Simulation summary

[ωB97M-V//ωB97X-D3(BJ)] gaseous CrO2Et2, name: diethyldioxochromium: Cr 3d share of the extra electron's orbital in the relaxed anion = 75 %, O 2p share of the extra electron's orbital in the relaxed anion = 15 %, C 2p share of the extra electron's orbital in the relaxed anion = 4 %, root-mean-square radius of the extra electron's orbital in the relaxed anion = 1.2 Å
[transition-state theory on RPBE//r²SCAN+rVV10] bare InP(110), reaction MeOH → OMe* + H* (dissociative adsorption), 1.47 nm² cell (remark: r2SCAN+rVV10 missed its lab check on barriers): log10 of the rate of crossing the barrier in s⁻¹ (from the gas at 1 Torr, per free site, 100 °C) = -10.2, log10 of the rate of crossing the barrier in s⁻¹ (from the gas at 1 Torr, per free site, 200 °C) = -7.6, log10 of the rate of crossing the barrier in s⁻¹ (from the gas at 1 Torr, per free site, 300 °C) = -6.0, log10 of the rate of crossing the barrier in s⁻¹ (from the gas at 1 Torr, per free site, 400 °C) = -4.7, log10 of the rate constant of crossing the barrier in s⁻¹ (from the adsorbed state, 100 °C) = -3.8, log10 of the rate constant of crossing the barrier in s⁻¹ (from the adsorbed state, 200 °C) = -0.3
[HSE06 on r²SCAN geometries] amorphous In-Ga-Zn oxide (In:Ga:Zn = 5:1:6), In atom (bonded to 5 O; 3.44 Å from the defect) at an O vacancy holding two H (charge +2; as one H on metal and a hydroxyl; the missing O was bonded to 4 Zn; nearest metals Zn at 1.9 Å, Zn at 1.9 Å, Zn at 2.0 Å, Zn at 2.0 Å and Ga at 3.6 Å) (remark: such values missed their lab check, which had only other elements; a learned potential made the glass; the sign means little, as η is near 1): quadrupole coupling C_Q of ¹¹⁵In = -139 MHz
[HSE06-D3(BJ)//r²SCAN+rVV10] α-cristobalite SiO2(101) with a single-silanol surface concentration of 4.9 × 10¹⁴ cm⁻², reaction O-Ge(OMe)3* + Se(SiMe3)2 → O-Ge(OMe)2(Se(SiMe3))* + SiMe3(OMe) (ligand swap with a co-reactant; following O-H* + Ge(OMe)4 → O-Ge(OMe)3* + MeOH; the grafted Ge is bonded to one O of the surface), A_cell = 1.63 nm² (remark: not checked against measurements): adsorption energy before reaction (negative if bound) = -0.76 eV, reaction energy (from the separated reactants to the separated products) = -0.97 eV, reaction energy (from the separated reactants to the separated products, at the best site found) = -1.06 eV, reaction energy (from the separated reactants to the adsorbed products, before desorption) = -1.51 eV, desorption energy of the gaseous product = 0.54 eV
[optB88-vdW//rev-vdW-DF2] the reaction Mo(C6H6)2* → Mo(cyclo[CCHCHCHCHCH])(C6H6)* + H* on Mo(321) precovered with 1.2 C6H6 per nm², 1.67 nm² cell (remark: the same calculation in rev-vdW-DF2 missed its lab check on clean surfaces' barriers; DFT didn't follow the whole path): energy of the transition state relative to the gas-phase reactant = -3.59 eV
[DFT-HSE06] HfZrO4 (Pc), La on Hf's site, net spin 3 μB at charge +2 and 2 μB at charge +1 (remark: the same atoms are lower as another defect; the spin is unsure): mass-weighted displacement ΔQ between the charge states (+2/+1) = 3.02 amu^½ Å, largest displacement of an atom between the charge states (+2/+1) = 0.15 Å
[r²SCAN+rVV10] bare Cu(111), band of the skeletal bend at NH bonded to C and two Cu (mixed with the bend of NH bonded to C and two Cu; one mode per cell) at the reacting site after the step aniline → NHPh* + H* (aniline dissociates at a bond to H), 0.9 nm² cell (remark: not checked against measurements; the product may have lower forms): infrared intensity (per cell, field normal to the surface) = 1.7 km/mol
[LAK on r²SCAN geometries] amorphous In-Ga-Zn-O (In:Ga:Zn = 2:1:1), O atom (bonded to 2 In, 1 Ga and 1 Zn; 3.27 Å from the defect) at interstitial H (charge -1; as H on metal; nearest metals In at 1.8 Å, In at 2.7 Å, Zn at 2.8 Å, Zn at 2.9 Å and Zn at 3.5 Å) (remark: such values missed their lab check; a learned potential made the glass; usually not the lowest form at this charge): quadrupole coupling C_Q of ¹⁷O = 1.21 MHz
[r²SCAN+rVV10 on rev-vdW-DF2 geometries] pristine Ti(0001), ordered monolayer of the amine C10H6F17N (R-NH2 → RNH2*, R = 1H,1H,2H,2H-perfluorodecyl), 3.37 molecules/nm², 1 per cell (remark: not checked against measurements; r2SCAN+rVV10's magnetism here may be an artefact; without spin, though the layer may be magnetic): reaction energy per molecule (from the uncoated surface and the gas, negative if favourable) = -2.10 eV
[DFT-r2SCAN] 2H-WSe2 (P63/mmc), O on Se's site next to O on Se's site, 2H polytype, at the measured lattice, charge 0, D3h symmetry, local vibrational mode: the 3rd highest of 4, shared by the defect's O and O, 2-fold degenerate: share of the mode's kinetic energy (on the other of the defect's two O) = 0.47, share of the mode's kinetic energy (on one of the defect's two O) = 0.46, share of the mode's kinetic energy (on a W 2.07 Å from the defect's O, the highest in share of 3 such) = 0.02, share of the mode's kinetic energy (on a W 2.07 Å from the defect's O, the 2nd highest in share of 3 such) = 0.02, share of the mode's kinetic energy (on a W 2.07 Å from the defect's O, the 3rd highest in share of 3 such) = 0.02
[transition-state theory on PBE0-D3(BJ)] the gas-phase reaction Sc(OEt)3 + H2O → Sc(OH)(OEt)2 + EtOH (remark: not checked against measurements; the saddle lies below the separated products; the reactants first form a complex; the barrier from the reactants' complex may be much higher): log10 of the rate per molecule in s⁻¹ under 100 Pa of the co-reactant (200 °C) = 6.8
[ωB97M-V//ωB97X-D3(BJ)] gas-phase silylation reaction Zn(CH3)2 + SiH4 → Zn(SiH3)(CH3) + CH4 (remark: not checked against measurements): Gibbs energy of reaction at 400 °C and 1 bar = -38.6 kJ/mol
[HSE06-D3(BJ)//r²SCAN+rVV10] (-111) HfF4 surface, reaction HfH* + F* + SiH4(g) → HfH2* + SiH3F(g) at a top Hf atom (originally bonded to 6 F), 1.78 nm² slab cell (remark: not checked against measurements): reaction energy of the ligand's uptake = 0.99 eV
[transition-state theory with Eckart tunneling on ωB97M-V//ωB97X-D3(BJ)] gas-phase ligand exchange Cu(acac)2 + Si2H6 → CuH(acac) + CH3C(O)CHC(CH3)OSiH2SiH3, acac: acetylacetonate (remark: not checked against measurements; a lower saddle may exist): log10 of the reaction probability per collision (100 °C, high-pressure limit) = -17.0, log10 of the reaction probability per collision (200 °C, high-pressure limit) = -14.6, log10 of the reaction probability per collision (300 °C, high-pressure limit) = -13.0, log10 of the reaction probability per collision (400 °C, high-pressure limit) = -11.9
[rev-vdW-DF2] MoO2Br2* + H* -> MoO2Br* + HBr* on Mo/Si-terminated tetragonal MoSi2 (110) (remark: this method puts whole depositions too far uphill): reaction energy (each species adsorbed separately) = 1.29 eV
[r²SCAN ΔSCF on HSE06+D3(BJ) geometries] amorphous HfO2 on single-layer WS2, O atom (bonded to 3 Hf at 1.99 to 2.08 Å; 4.4 Å from the defect's centre; 4.1 Å into the amorphous HfO2 from the other interface) at an O vacancy (charge 0; 6.2 Å into the amorphous HfO2 from the interface) in a stack (remark: atoms' shifts narrowly missed their lab check; one small model of the interface): core-level O 1s binding-energy shift (relative to the mean line inside the amorphous HfO2 without the defect) = -0.26 eV
[DFT (LDA)] perovskite compound PbTiO3, (111) orientation, film under 0% biaxial strain, in Cm, with pseudocubic a ≤ b ≤ c (remark: not checked against measurements): mean polar displacement of Ti along a = 0.030 Å, mean polar displacement of Ti along b = 0.030 Å, mean polar displacement of Ti along c = 0.231 Å
[RPBE//rev-vdW-DF2] reaction Ru(cyclo[CH2CHCHCHCHCH])* → Ru* + cyclo[CH2CHCHCHCHCH]* on Ru(0001) precovered with 3.9 CO per nm², slab cell with a surface area of 1.02 nm² (remark: this method puts whole depositions too far uphill): reaction energy (each species adsorbed separately) = 0.38 eV
[r²SCAN-D4/SMD//B3LYP-D4] cleavage of the B–O bond by H3PO4 in water for the B(OH)2-OB(OH)2 cluster model of B2O3, extra explicit waters: 3, etchant: 1 M, mechanism: associative (remark: this method missed its lab check): Gibbs energy of the first intermediate relative to the separated reactants (adduct, 25 °C) = 25.1 kJ/mol
[rev-vdW-DF2] pristine Ag(111), ordered monolayer of the thiol C7H8S (R-SH → RS* + ½ H2, R = benzyl), 3.97 molecules/nm², 2 per cell (remark: not checked against measurements; without the metal adatoms that real thiolates bind): reaction energy per molecule (from the uncoated surface and the gas, negative if favourable) = -1.08 eV, reaction energy per area (from the uncoated surface and the gas, negative if favourable) = -4.3 eV/nm²
[DFT-HSE06] A-type La2O3, Vac_O-Hf_La, lowest-energy structure taken separately for each charge (remark: the supercell may bias an open shell's anisotropy; not checked against measurements): transition level above the valence band top at a hydrostatic volume change of -1.5% (+3/+2) = 3.969 eV, transition level above the valence band top at a hydrostatic volume change of +1.5% (+3/+2) = 4.078 eV, transition level above the valence band top at -2% biaxial strain in the (001) plane (+3/+2) = 3.843 eV, transition level above the valence band top at -1% strain under uniaxial stress along [100] in the most favourable orientation (+3/+2) = 3.981 eV, transition level above the valence band top at +1% strain under uniaxial stress along [100] in the most favourable orientation (+3/+2) = 4.022 eV
[DFT-r2SCAN] Bi_Nb in a-Ni60Nb40, averaged over sites (remark: not checked against measurements; a learned potential made the glass; only 2 sites gave a value): substitution energy (against bulk Bi and bulk Nb) = 1.06 eV
[r²SCAN on r²SCAN+rVV10 geometries] (-111)-oriented monoclinic ZrO2 after surface hydroxylation (4.5 × 10¹⁴ OH/cm² in bridging sites), F atom (bonded to S, and to Zr of the surface) of intact adsorbed SF6, adsorbed at a surface density of 0.75 × 10¹⁴ per cm²: Bader charge of F (ground state) = -0.69 e
[DD-RSH-CAM] zinc-blende CdS (F-43m), Pd_i (remark: a lower state may be missing; this method missed its lab check on levels): zero phonon line (hole capture at charge 0) = 1.42 eV, relaxation energy (hole capture at charge 0) = 0.44 eV, mean phonon energy (hole capture at charge 0) = 26 meV, lower bound on the Huang Rhys factor (hole capture at charge 0) = 17.3, classical barrier to nonradiative capture (hole capture at charge 0) = 0.54 eV, emission peak if radiative (hole capture at charge 0) = 0.98 eV